Simulation summary

BEEF-vdW on rev-vdW-DF2 geometries run on bare Cu(100), ordered monolayer of the carboxylic acid C12H24O2 (R-COOH → RCOO* + ½ H2, R = undecyl), 4.51 molecules per nm², 2 per cell (remark: this kind of calculation missed its lab check; such changes were mostly too negative) finished: work function shift ΔΦ on coating = -0.57 eV
optB88-vdW on rev-vdW-DF2 geometries run on hydroxylated α-Al2O3(0001) (15.3 bridging OH/nm²), ordered monolayer of the silanetriol C11H26O3Si (O-H* + R-Si(OH)3 → O-Si(OH)2R* + H2O, R = undecyl), packing density 5.11 molecules/nm², 1 per supercell (remark: this kind of calculation missed its lab check; such changes were mostly too negative; the silanes aren't cross-linked) finished: coating-induced vacuum level shift without band bending = 0.95 eV